{"formula": "NiTa2O6", "sg": "P42/mnm", "case": "Sc substituting for Ta, 1 in 8", "xc": "GGA-PBEsol", "remark": "doubtful: the cell isn't fully relaxed", "substitution energy [eV]": 1.08}
{"formula": "HfO₂", "sg": "Pbcn", "xc": "rVV10", "calculated largest eigenvalue gap in the neighborhood of the Fermi level [eV]": 4.703, "calculated energy of the lowest unoccupied state relative to the highest occupied state [eV]": 4.703, "expt.": "HfO2 (monoclinic, P21/c): band gap 6.0 eV (approximate)"}
{"formula": "Nb₂Rh", "sg": "I4/mcm", "case": "(101) facet, 8.0 Å film", "xc": "r²SCAN", "work function [eV]": 4.28}
{"formula": "ScGaO3", "sg": "R3", "xc": "HSE", "a-axis lattice constant [angstrom]": 5.144, "cell length c [angstrom]": 14.75}
{"formula": "Pd₄Bi₄TeSe₃", "sg": "R3", "xc": "SCAN", "remark": "doubtful: it includes the strain energy of another functional's geometry", "ΔE_f [eV per atom]": -0.36}
{"formula": "CsCl-type CaPd", "sg": "Pm-3m", "case": "(110) surface, 7.4 Å film", "xc": "GGA-PBEsol", "work function [eV]": 3.28}
{"formula": "Cd₄ZnSeTe₄", "sg": "Cm", "xc": "HSE", "ΔE_f [eV per atom]": -0.63}
{"formula": "Pt4Ag", "sg": "I4/m", "case": "(110) surface, 13.3 Å film", "xc": "r²SCAN", "specific surface energy [J m⁻²]": 2.28}